A substitutional Sb impurity at the Se site (SbSe) in ZnSe (zinc selenide) [P4₂/mnm] (1 out of 16) was studied in r²SCAN, where its substitution energy equals 2.81 eV.
Within HSE, Ag substituting for Al in RuAl2 [I4/mmm] (1 in 18) (remark: doubtful: it includes the strain energy of another functional's geometry) is found to have a substitution energy of 2.52 eV.
Within HSE, a substitutional Pb impurity at the Sb site (PbSb) in Sc₄SbS₃ [P6₃/mmc] (1 out of 6) is found to have a substitution energy of 1.46 eV.
Within HSE, a substitutional Al impurity at the Si site (AlSi) (site 2 of 8) in SnGe₂Si₄ [C2] (1 out of 16) is found to have a substitution energy of 0.40 eV.
Within r2SCAN+rVV10, a substitutional Fe impurity at the Mo site (FeMo) in TiMo₂TaS₈ [P6̄m2] (1 out of 6) is found to have a substitution energy of 3.28 eV.
Within r2SCAN+rVV10, a substitutional Pb impurity at the Cd site (PbCd) in orthorhombic cadmium stannate (1 out of 8) is found to have a substitution energy of 0.75 eV.
Ge substituting for Te in AgAlTe2 [I-42d] (1 in 16) was studied in GGA-PBEsol, where its substitution energy equals 1.96 eV.
Within vdW-DF2, a substitutional Se impurity at the O site (SeO) (4-fold site) in 6H-Ba₄Ta₂O₉ [P6₃/m] (1 out of 18) (remark: doubtful: it includes the strain energy of another functional's geometry) is found to have a substitution energy of 3.00 eV.
Within DFT-LDA, a substitutional Ni impurity at the Hg site (NiHg) in cinnabar-type mercury selenide [P3₂21] (1 out of 12) (remark: doubtful: it includes the strain energy of another functional's geometry) is found to have a substitution energy of 0.91 eV.
Within GGA-PBEsol, a substitutional Cr impurity at the Mo site (CrMo) in Mo₂Si [I4/mcm] (1 out of 16) is found to have a substitution energy of 0.46 eV.
A substitutional Cd impurity at the Mg site (CdMg) in CaTi2O4-type magnesium aluminate (1 out of 6) was studied in r2SCAN+rVV10 (remark: doubtful: it includes the strain energy of another functional's geometry), where its substitution energy equals 4.37 eV.
Sn substituting for In (site 1 of 2) in Pd12CuIn3 [P4/mmm] (1 in 6) was studied in r2SCAN-L (remark: doubtful: it includes the strain energy of another functional's geometry), where its substitution energy equals -0.08 eV.
Within r2SCAN+SOC, a substitutional Nb impurity at the Sc site (NbSc) (next to 4 In and 8 Sc) in Sc₆InGa [P4/mmm] (1 out of 24) (remark: doubtful: it includes the strain energy of another functional's geometry) is found to have a substitution energy of 0.58 eV.
Zn substituting for In in LaScIn [P4/nmm] (1 in 8) was studied in r²SCAN, where its substitution energy equals 0.76 eV.
A substitutional As impurity at the Ge site (AsGe) in Hf₂PdGe₂ [P4/mbm] (1 out of 12) was studied in PET-OMat-S (machine-learned potential), where its substitution energy equals 0.11 eV.
Within r²SCAN, a substitutional Mo impurity at the Fe site (Mo_Fe) (8-fold site) in Ti₃VFe₄ [P4/mmm] (1 out of 16) (remark: doubtful) is found to have a substitution energy of 0.58 eV.